Simulation summary

| Crystal | Case | Theory | Final N<sub>vac</sub>(B) | Final N<sub>vac</sub>(N) | Total number of atoms left in interstitial, off-lattice or antisite positions | Number of atoms that replaced another atom of the same element | Final PKA displacement [Å] |
|---|---|---|---|---|---|---|---|
| BN | N recoil, hexagonal BN structure, atom with 3 B neighbours, 192 atoms at 0 K, lattice from r2SCAN+rVV10, recoil direction [1 -0.55 -0.45 -0.43] (45° from a bond), passing 0.6 Å from the N atom 5.0 Å along the path, one run with a 24.8 eV recoil | r²SCAN molecular dynamics | 0.00 | 1 | 2 | 0.00 | 2.5 |